DFT results

Crystal, System, Functional, Remark, Result
free pair of neutral nickel and technetium atoms, "lowest electronic state found, head-on collision, by centre-of-mass energy", scalar-relativistic MP2, not checked against measurements, classical turning point at 1000 eV 0.603 Å; classical turning point at 3000 eV 0.4268 Å
HBr adsorbed on bare rutile TiO2(110), "coverage 0.87 per nm², reacted: split into Br (on Ti) and H (on O), 1 Br-H bond opened", rev-vdW-DF2//r2SCAN+rVV10, not checked against measurements; depends on the slab's thickness, "energy of reactive adsorption from the gas phase, negative for exothermic adsorption -1.38 eV"